Compound, Space group, Case, Method, Remark, Result
D019 WIr3, P63/mmc, "(0001) surface, 11.0 Å film", r²SCAN, -, surface energy 2.8 J/m²
InGaS3, Cc, -, PET-OMAD-S (machine-learned potential), -, volume 24 Å³ per atom
Ga2Al3As3Sb2, #160, "(11-20) surface plane, t_film = 4.2 Å", GGA-PBEsol, -, mean distance to the nearest neighbour 2.471 Å; distance between the film's outermost nuclei 2.986 Å; shortest distance between two atoms 2.398 Å
Nb2CP MAX phase, -, "sulfur-on-phosphorus substitution (S(P)), 1 out of 8", PET-OMAD-S (machine-learned potential), -, substitution energy -0.2 eV
HfZrS4, P2/m, -, HSE, -, theoretical smallest direct gap 1.666 eV
AuCu2Sn3, #12, -, PET-OMAD-S (machine-learned potential), without LO-TO splitting, top optical phonon 229 cm⁻¹
Li2ZrWO6, #146, -, HSE06@PBE, -, theoretical widest gap near the Fermi level 5.110 eV; theoretical gap between filled and empty levels 5.110 eV
ScHf2ZrN, #63, -, GGA-PBEsol, -, volume 18 Å³ per atom